First-principles data

NaS2Ti in R-3m; PBEsol; elastic Debye temperature θ_D 461.6 K
C4Ta3Ti in P4/mmm; PET-OMat-S (machine-learned potential); ΔH_f -0.74 eV/atom
zinc-blende ZnSe in F-43m, at 1.5 GPa; PBEsol; direction-averaged lattice contribution to the thermal conductivity at 300 K 21.39 W/(m·K); average κ_L at 300 K (isotopically pure) 22.57 W/(m·K); vs lab value: ZnSe (sphalerite, F-43m) at ambient pressure: thermal conductivity = 19 W/(m K)
α-Li3Sb; PBEsol; orientationally averaged effective hole mass (harmonic average) 0.439 m0; G_Hill 25.06 GPa; aggregate Young's modulus Y (VRH) 58.74 GPa; elastic stiffness constant C11 76.97 GPa; elastic stiffness constant C12 16.13 GPa
C2NbV in P3m1, constrained to the NbSiC2 lattice; r²SCAN; DOS within ~0.2 eV of E_F 0.740 states/eV per atom; average Fermi velocity 3.609 10⁵ m/s; orientationally averaged unscreened plasma frequency 5.040 eV; Drude plasma frequency for light polarized in the basal plane 4.003 eV; Drude plasma frequency for light polarized along c 6.646 eV; direction-averaged resistivity scaling figure of merit (ρ_0λ) 8.218 10⁻¹⁶ Ω m²
TiMo5Pt2 in P-4m2; PET-OMat-S (machine-learned potential); ΔH_f -0.24 eV/atom
Ga2GeMgN4 in I-4; vdW-DF-cx; atomic volume 11.9 A^3/atom
B2 ClK; PBEsol; theoretical density 2.367 g/cm^3; average nearest-neighbor distance 3.239 Å; lattice constant a 3.740 Å; ⟨d⟩ from the K site to its 8 NNs 3.239 Å; vs lab value: ClK (cubic, Fm-3m): density = 1.98 g/cm³ (298 K)
NTi; revPBE; DOS within ~0.4 eV of E_F 0.407 states/eV per atom
Cu3Au-type PbPd3; vdW-DF (remark: doubtful: the average over energy may be far from the value at the Fermi level itself, and can even change the other way); DOS within ~0.2 eV of E_F 0.342 states/eV per atom
B2 MgY in Pm-3m, +0.8% uniaxial strain along [110]; PBEsol; intrinsic resistivity at 300 K 46.6 uOhm cm
Al2CuNi in R3m, constrained to the AgCuAl2 lattice; PBEsol; DOS within ~0.2 eV of E_F 0.527 states/eV per atom
ordered Ga0.5Al0.5N in P3m1; PBE+D3; orientationally averaged effective hole mass (harmonic average) 0.635 m0
ilmenite MgO3Sn; PBEsol; elastic stiffness constant C44 72.20 GPa; largest normal-mode wavenumber at the simulation cell's Brillouin-zone center 615.3 cm-1; Poisson's ratio (Hill) 0.280; speed of sound (longitudinal, polycrystalline) 6.782 km/s; S-wave velocity of the polycrystalline material 3.751 km/s; elastic Debye temperature θ_D 553.8 K
BNi2Ti in Fm-3m; r²SCAN; frequency of the lowest Γ-point optical mode (negative values denote imaginary frequencies) 111.7 cm-1
ordered Hf0.5Ti0.5N in P-6m2; PBEsol; DOS within ~0.2 eV of E_F 0.270 states/eV per atom; G_Hill 158.1 GPa; aggregate Young's modulus Y (VRH) 399.1 GPa; elastic stiffness constant C11 540.6 GPa; elastic stiffness constant C12 155.9 GPa; elastic stiffness constant C13 128.9 GPa